First-principles data

B2GP-PLYP-D3(BJ)//ωB97X-D3(BJ) gives the gas-phase dissociative electron attachment e⁻ + GaMe3(C2H4) → GaMe2(C2H4) + CH3⁻ (remark: not checked against measurements) a thermochemical threshold at 0 K of 2.74 eV.
ωB97M-V//ωB97X-D3(BJ) predicts that the gas-phase fragmentation of CH2(SiH3)2 into separated CH2SiH3⁺ (isomerized) and SiH3⁻ ions by inelastic electron scattering (parent molecule: 1,3-disilapropane) (remark: not checked against measurements) has a thermochemical threshold at 0 K of 9.18 eV.
B2GP-PLYP-D3(BJ)//ωB97X-D3(BJ) predicts that the gas-phase dissociative electron attachment e⁻ + SiOI → SiO⁻ + I (remark: not checked against measurements) has a thermochemical threshold at 0 K of 0.52 eV.
PBE0-D3(BJ)//ωB97X-D3(BJ) predicts that the gas-phase dissociative electron attachment e⁻ + ZnEt(nPr) → Zn(nPr)⁻ + C2H5 (remark: not checked against measurements) has a thermochemical threshold at 0 K of 1.91 eV.
PBE0-D3(BJ)//ωB97X-D3(BJ) gives the gas-phase dissociative electron attachment e⁻ + AlMe2(SiMe3) → AlMe2⁻ + SiMe3 (remark: not checked against measurements) a thermochemical threshold at 0 K of 2.05 eV.
PBE0-D3(BJ)//ωB97X-D3(BJ) gives the gas-phase dissociative electron attachment e⁻ + IrCp(CO)(CNMe) → IrCp(CO) + CNMe⁻ (as loosely held pieces) (CNMe: methyl isocyanide) (remark: not checked against measurements; a ground state's spin is unsure) a thermochemical threshold at 0 K of 3.43 eV.
PBE0-D3(BJ)//ωB97X-D3(BJ) gives the gas-phase dissociative electron attachment e⁻ + VEtCl3 → VCl3 + C2H5⁻ (remark: not checked against measurements) a thermochemical threshold at 0 K of 2.02 eV.
r2SCAN-D4//ωB97X-D3(BJ) predicts that the gas-phase dissociative ionization e⁻ + SiMe(vinyl) → SiMe⁺ + C2H3 + 2 e⁻ (remark: not checked against measurements) has a thermochemical threshold at 0 K of 10.56 eV.
B2GP-PLYP-D3(BJ)//ωB97X-D3(BJ) predicts that the gas-phase ion-pair formation e⁻ + HfCp2(OMe)2 → HfCp2(OMe)⁺ + OCH3⁻ + e⁻ (remark: not checked against measurements) has a thermochemical threshold at 0 K of 8.27 eV.
ωB97M-V//ωB97X-D3(BJ) predicts that the gas-phase dissociative electron attachment e⁻ + TaF4(OtBu) → TaF3(OtBu)⁻ + F (remark: not checked against measurements) has a thermochemical threshold at 0 K of 4.58 eV.
B2GP-PLYP-D3(BJ)//ωB97X-D3(BJ) gives the gas-phase dissociative ionization e⁻ + AlCl(SMe) → AlCl + SMe⁺ + 2 e⁻ (remark: not checked against measurements) a thermochemical threshold at 0 K of 10.93 eV.
ωB97M-V//ωB97X-D3(BJ) predicts that the gas-phase ion-pair formation e⁻ + Ru(CO)3(thf) → Ru(CO)3⁻ + THF⁺ + e⁻ (thf: tetrahydrofuran) (remark: not checked against measurements) has a thermochemical threshold at 0 K of 8.86 eV.
PBE0-D3(BJ)//ωB97X-D3(BJ) predicts that the gas-phase ion-pair formation e⁻ + Al(OEt) → Al⁺ + OEt⁻ + e⁻ (remark: not checked against measurements) has a thermochemical threshold at 0 K of 9.39 eV.
B2GP-PLYP-D3(BJ)//ωB97X-D3(BJ) predicts that the gas-phase dissociative electron attachment e⁻ + Mo(NtBu)(OH)2 → Mo(OH)2 + NtBu⁻ (remark: not checked against measurements; a ground state's spin is unsure) has a thermochemical threshold at 0 K of 5.00 eV.
CCSD(T)//ωB97X-D3(BJ) gives the loss of H⁻ from CH2F2 on gas-phase electron attachment to leave neutral CHF2 (remark: not checked against measurements) a thermochemical threshold at 0 K of 3.60 eV.
B2GP-PLYP-D3(BJ)//ωB97X-D3(BJ) gives the gas-phase dissociative ionization e⁻ + n-C3F7 → C3F6⁺ + F + 2 e⁻ (parent molecule: heptafluoropropyl radical) (remark: not checked against measurements) a thermochemical threshold at 0 K of 12.89 eV.
r2SCAN-D4//ωB97X-D3(BJ) predicts that the polar dissociation of an isolated FeBr2(CO)4 molecule to FeBr(CO)4⁺ and Br⁻ by electron impact (remark: not checked against measurements; a ground state's spin is unsure) has a thermochemical threshold at 0 K of 6.95 eV.
PBE0-D3(BJ)//ωB97X-D3(BJ) predicts that the production of NCO⁻ plus In(NCO)2 by dissociative attachment of a free electron to vapor-phase In(NCO)3 (remark: not checked against measurements) has a thermochemical threshold at 0 K of 0.02 eV.
B2GP-PLYP-D3(BJ)//ωB97X-D3(BJ) gives the ionizing electron–La(OH)2 collision in the gas phase that yields the La(OH) cation, a neutral OH fragment and 2 free electrons (remark: not checked against measurements) a thermochemical threshold at 0 K of 10.62 eV.
r2SCAN-D4//ωB97X-D3(BJ) gives the gas-phase electron-impact dissociative ionization IrClBr2 + e⁻ → Cl⁺ + IrBr2 + 2e⁻ (remark: not checked against measurements) a thermochemical threshold at 0 K of 15.82 eV.
B2GP-PLYP-D3(BJ)//ωB97X-D3(BJ) predicts that the dissociative attachment of a free electron to TaO2I (gas phase, products TaO2⁻ and I) (remark: not checked against measurements) has a thermochemical threshold at 0 K of 1.15 eV.
r2SCAN-D4//ωB97X-D3(BJ) predicts that the gas-phase dissociative ionization e⁻ + InMe2(NC4H8) → InMe(NC4H8)⁺ + CH3 + 2 e⁻ (ligand: pyrrolidino) (remark: not checked against measurements) has a thermochemical threshold at 0 K of 8.53 eV.
ωB97M-V//ωB97X-D3(BJ) predicts that the gas-phase dissociative ionization e⁻ + ZrCl3(NEt2) → ZrCl2(NEt2)⁺ (rearranged) + Cl + 2 e⁻ (remark: not checked against measurements) has a thermochemical threshold at 0 K of 11.52 eV.
r2SCAN-D4//ωB97X-D3(BJ) predicts that the gas-phase EI fragmentation GaH2I + e⁻ → [GaH2]⁺ + I + 2e⁻ (remark: not checked against measurements) has a thermochemical threshold at 0 K of 10.44 eV.
r2SCAN-D4//ωB97X-D3(BJ) predicts that the gas-phase dissociative electron attachment e⁻ + InMe3(PMe3) → InMe3⁻ + PMe3 (remark: not checked against measurements) has a thermochemical threshold at 0 K of 0.41 eV.
r2SCAN-D4//ωB97X-D3(BJ) predicts that the loss of Cl⁻ from NiCl2(NH3) on gas-phase electron attachment to leave neutral NiCl(NH3) (remark: not checked against measurements) has a thermochemical threshold at 0 K of 0.01 eV.
B2GP-PLYP-D3(BJ)//ωB97X-D3(BJ) predicts that the gas-phase electron-impact dissociative ionization CF3COOH + e⁻ → H⁺ + CF3CO2 + 2e⁻ (parent molecule: trifluoroacetic acid) (remark: this method's mean absolute error is over its lab check's limit) has a thermochemical threshold at 0 K of 18.26 eV.
PBE0-D3(BJ)//ωB97X-D3(BJ) gives the gas-phase ion-pair formation e⁻ + WCl5(PMe3) → WCl4(PMe3)⁺ + Cl⁻ + e⁻ (remark: not checked against measurements) a thermochemical threshold at 0 K of 6.47 eV.
B2GP-PLYP-D3(BJ)//ωB97X-D3(BJ) predicts that the gas-phase dissociative electron attachment e⁻ + C5Me5H → C10H15 (SMILES [CH2]C1=C(C)C(C)C(C)=C1C) + H⁻ (parent molecule: pentamethylcyclopentadiene) (remark: not checked against measurements) has a thermochemical threshold at 0 K of 3.10 eV.
PBE0-D3(BJ)//ωB97X-D3(BJ) gives electron-impact ion-pair formation from gas-phase SiCl3(NH3) producing SiCl3⁻ and NH3⁺ (remark: not checked against measurements) a thermochemical threshold at 0 K of 7.58 eV.
ωB97M-V//ωB97X-D3(BJ) gives the polar dissociation of an isolated RhClBr molecule to RhCl⁺ and Br⁻ by electron impact (remark: not checked against measurements) a thermochemical threshold at 0 K of 8.24 eV.
PBE0-D3(BJ)//ωB97X-D3(BJ) gives the gas-phase dissociative electron attachment e⁻ + SiCl2(NHMe2) → SiCl(NHMe2)⁻ (as loosely held pieces) + Cl (remark: not checked against measurements) a thermochemical threshold at 0 K of 3.98 eV.